{"formula": "GaEr₅S₄", "sg": "I4/m", "xc": "r2SCAN+rVV10", "shear modulus G [GPa]": 62, "E [GPa]": 152}
{"formula": "Mo₅Ge₃", "sg": "I4/mcm", "xc": "DFT (PBEsol)", "shear modulus G [GPa]": 108, "E [GPa]": 281}
{"formula": "Ti2Cu3", "sg": "I4/mmm", "xc": "r2SCAN meta-GGA", "shear modulus G [GPa]": 54, "E [GPa]": 145}
{"formula": "TaThC₂", "sg": "Pnma", "xc": "r2SCAN meta-GGA", "shear modulus G [GPa]": 120, "E [GPa]": 302}
{"formula": "OsPdSb6", "sg": "Pn-3", "xc": "r2SCAN meta-GGA", "shear modulus G [GPa]": 57, "E [GPa]": 143}
{"formula": "WCdN₂", "sg": "P6₃mc", "xc": "r2SCAN+rVV10", "shear modulus G [GPa]": 96, "E [GPa]": 250}
{"formula": "BaSe2", "sg": "C2/c", "xc": "r2SCAN+rVV10", "shear modulus G [GPa]": 13, "E [GPa]": 35}
{"formula": "double perovskite MoNiBa₂O₆", "sg": "Fm-3m", "xc": "r2SCAN+U+rVV10", "shear modulus G [GPa]": 80, "E [GPa]": 205}